Simulation summary

| crystal | symmetry | method | r2SCAN electronic dielectric constant |
|---|---|---|---|
| CdGaSbTe | R3m | r²SCAN | 12.17 |
| Cd<sub>2</sub>Hg<sub>2</sub>MgTe<sub>5</sub> | C2 | r²SCAN | 8.56 |
| SnAg<sub>2</sub>BaS<sub>4</sub> | I222 | r²SCAN | 5.96 |
| MgZn4S5 | Cmc21 | r²SCAN | 5.01 |